Simulation summary

| Compound | Space group | System | Functional | Remark | Result |
|---|---|---|---|---|---|
| borosilicate glass with four B to 15 Si (modelled as Si30B8O72) | - | reaction B-O + H2O → B-OH + H-O of one molecule with one B-O bond, at one 1.36 Å bond picked for a low transition state, with the attacked B bonded to 3 O, and the leaving O to 1 B and 1 Si at an angle of 141° to the bond | rev-vdW-DF2 on r2SCAN+rVV10 geometries | not checked against measurements; the glass is a bond-switching model | energy of the molecule beside the bond before it reacts (relative to the free gas and the empty glass) -0.48 eV |
| a-InGaZnO (In:Ga:Zn = 2:3:1) | - | O atom (bonded to 2 In and 2 Ga at 1.91 to 2.36 Å), quenched sample no. 2, free of defects | DFT (r2SCAN) | such values missed their lab check; a learned potential made the glass | quadrupole coupling C_Q of ¹⁷O 3.30 MHz; field-gradient asymmetry η 0.64 |
| homogeneous gas reaction in which PtF6 and AlH3 swap ligands to yield PtHF5 and AlH2F | - | - | PW6B95-D3(BJ)//ωB97X-D3(BJ) | not checked against measurements; a species has a lower, rearranged form; strong spin-orbit coupling is left out | reaction enthalpy at 298 K -289.2 kJ/mol |
| amorphous InGaZnO4 of low density (5.53 g/cm³) | - | O atom (bonded to 1 In and 2 Ga at 1.84 to 2.23 Å), defect-free, quenched sample 4 | r2SCAN with semicore states | such values missed their lab check; a learned potential made the glass; the sign means little, as η is near 1 | quadrupole coupling C_Q of ¹⁷O 5.16 MHz |
| Si3N4 | - | recoiling Si atom, β-Si3N4 structure, bonded to 4 N, 182-atom cell at 0 K, kicked along [-0.11 -0.13 0.24 1], 23° from pointing at a bonded neighbour, on a line that passes 0.7 Å from the N atom 1.6 Å ahead | r2SCAN molecular dynamics | not checked against measurements; from the kinematics of one head-on collision with a free atom | minimum Xe ion energy to give the threshold recoil (for any lasting damage) 92.7 eV; minimum electron energy to give the threshold recoil (for any lasting damage) 471 keV |
| wurtzite zinc monoxide | P63mc, #186 | substitutional ruthenium on the zinc site (Ru_Zn), lowest-energy structure taken separately for each charge | HSEsol | not checked against measurements | lowest principal value of the elastic dipole (positive if it expands the crystal) (charge +2, Fermi level at the valence band top) 6.1 eV; middle principal value of the elastic dipole (positive if it expands the crystal) (charge +2, Fermi level at the valence band top) 11.5 eV; highest principal value of the elastic dipole (positive if it expands the crystal) (charge +2, Fermi level at the valence band top) 11.5 eV |
| the gas-phase dissociation 4-FC6H4NH2 → C6H6N (SMILES Nc1cc[c]cc1) + F | - | parent molecule: 4-fluoroaniline | B2GP-PLYP-D3(BJ)//ωB97X-D3(BJ) | not checked against measurements | bond dissociation energy at 0 K 5.40 eV |
| short-circuited Pt(001)/PbTiO3(001)/Pt(001) capacitor with a tetragonal P4mm film | - | 17 cation planes thick, ending in TiO2, fcc Pt strained to fit the film, abrupt single-domain model, with Hf in place of all the outermost cations at its top interface, polarized away from the top interface | r2SCAN+rVV10 | not checked against measurements | shift of the top interface's electron barrier from the stoichiometric interface's -0.25 eV |
| ZnSe | F-43m | interstitial He at the intrinsic stacking fault on (111), charge 0 | DFT (r2SCAN) | not checked against measurements | segregation energy (on the lowest site in the fault, negative if bound) -0.140 eV |
| gas-phase reaction SiCl3(NiPr2) → SiCl3(NHiPr) + propene | - | - | transition-state theory on r2SCAN-D4//PBE0-D3(BJ) | not checked against measurements | log10 of the high-pressure rate constant in s⁻¹ (200 °C) -14.0; log10 of the high-pressure rate constant in s⁻¹ (300 °C) -9.1; log10 of the high-pressure rate constant in s⁻¹ (400 °C) -5.7 |
| low-cristobalite SiO2(101) with 4.9 single silanol groups per square nanometre | - | reaction O-WF5* + NH3 → O-WF4(NH2)* + HF (co-reactant's ligand exchange; following O-H* + WF6 → O-WF5* + HF; the grafted W is bonded to one O of the surface), 1.63 nm² simulation cell | HSE06-D3(BJ)//r2SCAN+rVV10 | r2SCAN+rVV10 missed its lab check on barriers; a higher saddle may lie on the way; a lower path may exist; other bonds change too | overall barrier (largest rise from any state to a later one, desorption included) 1.12 eV |
| an isolated pair of neutral Mn and Tl atoms | - | lowest electronic state found, spin-unrestricted | scalar-relativistic MP2 | unlike r2SCAN's | net number of unpaired spins (2 Å apart) 8 |
| SiOC(CH3)(CHC(CH3)(O)) adsorbed on Mo(110) | - | - | rev-vdW-DF2 | this method missed its lab check; some starts fell apart, so it may be short-lived | formation energy (against CH4(g), H2O(g), SiH4(g) and H2(g)) 2.07 eV |
| bare Cu(111) surface | - | C atom (in C5CrO5; bonded to O and Cr) of reacted Cr(CO)6 (split into C5CrO5 (on Cu) and CO (on Cu)), adsorbed at an areal density of 1.14/nm² | r2SCAN+rVV10 | other products may be lower | bond length C-O 1.14 Å; bond length C-Cr 1.84 Å; height above the adsorbate-free surface's top heavy atom 4.0 Å |
| uncovered amorphous HfO2 surface | - | reaction Hf* + 2 BCl3(g) → [2 B in Hf's place, with 2 Cl adsorbed]* + HfCl4(g) at a top Hf atom (originally bonded to 5 O), in-plane supercell area: 1.19 nm2 | r2SCAN+rVV10 | not checked against measurements; one patch of a glass that a learned potential made | reaction energy of the conversion -4.41 eV |
| decomposition of MoOBr3* into MoBr3* and O* over the Mo/Si-terminated (110) facet of MoSi2 in its tetragonal phase | - | - | harmonic transition-state theory on RPBE//rev-vdW-DF2 | no saddle, as the path falls straight to the products | log10 of the forward rate constant in s⁻¹ (200 °C) 4.7; log10 of the forward rate constant in s⁻¹ (300 °C) 6.0; log10 of the forward rate constant in s⁻¹ (400 °C) 7.0; log10 of the backward rate constant in s⁻¹ (300 °C, per site at unit coverages) 8.1 |
| AlMe2Cl on clean Ag(111) | - | molecular adsorption, coverage 0.87 nm⁻² | rev-vdW-DF2 | - | shortest bond from adsorbate Cl to surface Ag 2.71 Å |
| wurtzite-type GaN with lutetium substituted on 4.17% of the cation sites | - | zero stress, single Ga46Lu2N48 SQS, monodomain state | DFT-PBEsol | not checked against measurements | piezoelectric constant e33 0.83 C/m²; piezoelectric constant e31 -0.44 C/m²; piezoelectric constant e15 -0.29 C/m²; piezoelectric constant e31,f of a clamped film -0.67 C/m² |
| gas-phase dissociative ionization e⁻ + La(OMe)2 → La(OMe) + OCH3⁺ (rearranged) + 2 e⁻ | - | - | ωB97M-V//ωB97X-D3(BJ) | not checked against measurements | thermochemical threshold energy at 0 K 11.71 eV |
| first transition state in the aqueous cleavage of the Si-N bond of Si(NH2)2F-NHSiH3 (a cluster model of silicon nitride) by water (helped by acetic acid) | - | 3 further explicit waters, etchant at 1 mol/L, associative path; at this point: Si-O forms | B3LYP-D4/C-PCM | - | Si-N distance (bond to the leaving group) 1.697 Å; magnitude of the imaginary frequency 126 cm-1; Si-O distance (forming bond) 2.389 Å; angle between the forming bond and the bond to the leaving group 84 degrees |
| AuSbTl | Pna21, #33 | r2SCAN cell and atomic positions, with b > a > c | HSE06 + Boltzmann transport with a constant mean free path | the same calculation in r2SCAN missed its lab check; without dispersion, so weakly bound layers or chains may lie too far apart; so anisotropic that a polycrystal's value can lie far from the mean | apparent carrier density from the size of the mean Hall coefficient at 295 K 0.324 ×10²² cm⁻³; Hall mobility at 295 K per nm of mean free path 2.85 cm²/(V s) |
| the gas-phase ion-pair formation e⁻ + Te(OH)(OEt) → Te(OH)⁻ + OEt⁺ (rearranged) + e⁻ | - | - | ωB97M-V//ωB97X-D3(BJ) | not checked against measurements | thermochemical threshold energy at 0 K 6.79 eV |
| WCl6 adsorbed on the W(110) surface | - | - | rev-vdW-DF2 | this method missed its lab check on binding energies; some starts fell apart, so it may be short-lived | harmonic free energy of adsorption at 10 Pa (200 °C) -1.94 eV; harmonic free energy of adsorption at 10 Pa (300 °C) -1.70 eV; harmonic free energy of adsorption at 10 Pa (400 °C) -1.47 eV |
| cyclo[CCHCHCHCH]* isomerization to CHCHCHCHC* over Si-terminated PtSi(011) (indexed with b < a < c) | - | - | harmonic transition-state theory on optB88-vdW//rev-vdW-DF2 | the same calculation in rev-vdW-DF2 missed its lab check on barriers | log10 of the forward rate constant in s⁻¹ (200 °C) -7.6; log10 of the forward rate constant in s⁻¹ (300 °C) -3.9; log10 of the forward rate constant in s⁻¹ (400 °C) -1.3 |